{"formula": "CdZnSi2As4", "sg": "I-4, No. 82", "case": "Tl_Cd, 1 out of 5", "xc": "SevenNet-l3i5 (machine-learned potential)", "energy of substitution [eV]": 0.57}
{"formula": "Cu2CrGaO4", "sg": "C2/m", "case": "Pb substituting for Cu, 1 in 8", "xc": "DFT-r2SCAN", "energy of substitution [eV]": 1.41}